Computed values

- otherwise H-covered Si(111), reaction SiCl4(g) → SiCl3* + Cl* (dissociative adsorption) at two neighbouring top atoms (bare Si and bare Si), 1.15 nm² cell: rev-vdW-DF2//r2SCAN+rVV10 (remark: not checked against measurements) adsorption energy before reaction (negative if bound) -0.37 eV, reaction energy (from the separated reactants to the product) -2.68 eV